Formula & Case & Theory & Remark & Permeability activation energy E_Φ per atom referenced to F2(g) [eV] \\
\hline
an extra F atom in amorphous Ti35Al15N50 & mean over cells, without zero-point energy & r²SCAN & not checked against measurements; the glass itself settled at a saddle, which makes this unsure; for H in metallic glasses such barriers are mostly above the measured ones; a learned potential made the glass & -2.32 \\